Task: estimate the DFT (r2SCAN) result for orthorhombic ordered In0.25Ga0.75Sb (110) (Pmn2_1, no. 31).
Answer: surface energy γ 0.5 J/m²

Task: estimate the the study of adsorption in HSE06+D4 (starting from r2SCAN's structures) result for trigonal Zr2ScAgTe6 (0001) (P-31m, no. 162).
Answer: CO adsorption energy (HSE06+D4) -0.66 eV

Task: estimate the DFT (r2SCAN) result for Mg2HfTi2CN4 (R-3m).
Answer: net spin moment 0.0 μB per atom

Q: What does DFT (r2SCAN) give for trigonal Zr2GeSeS4 (10-14) (P3m1, no. 156) (remark: may be polar)?
A: The surface energy γ is 0.5 J/m².